Compound; Symmetry; System; Method; Remark; Equilibrium vacancy-mechanism diffusion activation energy Q, measured from its lowest-energy site [eV]
Al; Fm-3m; dissolved La; PBEsol on r2SCAN geometries; the same calculation in r2SCAN missed its lab check on differences between solutes; 0.75